First-principles data

Within LDA on r²SCAN+rVV10 geometries, a polar o-phase (Pca21) ZrO<sub>2</sub> (001) film with 4 layers of metal ions and vacuum on both sides (polar direction c, 27 Å² surface cell with 1 F⁻ attached to the positive face and 1 O exchanged for F on the negative face) (remark: not checked against measurements) is found to have a surface energy (mean of both faces, relative to the crystal and free HF and H2O at 0 K) of 1.09 J/m2, an energy relative to the bulk monoclinic (P21/c) phase and free HF and H2O at 0 K of 494.6 meV per cation, an energy of the crystal that it was cut from relative to the bulk monoclinic (P21/c) phase of 40.1 meV per cation and a vacuum level at the polarization's positive face minus that at its negative face of -1.06 eV. Within PBEsol on r²SCAN+rVV10 geometries, a free-standing (101) film of 5 cation layers cut from tetragonal (P42/nmc) HfO2 (indexed on a 3.6 × 3.6 × 5.2 Å cell, with 4 H2O taken up on each face per 45 Å² cell) (remark: the same calculation in r2SCAN+rVV10 missed its lab check; it may have no barrier to the lower form; only metastable) is found to have a surface energy (mean of both faces, relative to the crystal and free H2O at 0 K) of -0.47 J/m2 and an energy change from the bare film (per H2O taken up, negative if favorable) of -1.192 eV. Within one-shot HSE06 on r²SCAN+rVV10 orbitals and geometries, a polar o-phase (Pca21) Hf<sub>0.5</sub>Zr<sub>0.5</sub>O<sub>2</sub> (110) film with 5 layers of metal ions and vacuum on both sides (polar axis: c, ordering: alternate Hf and Zr planes, adsorbates: none) (remark: not checked against measurements) is found to have a surface energy (mean of both faces) of 1.69 J/m2, an energy relative to the bulk monoclinic (P21/c) phase of 844.7 meV per cation and an energy of the crystal that it was cut from relative to the bulk monoclinic (P21/c) phase of 66.7 meV per cation.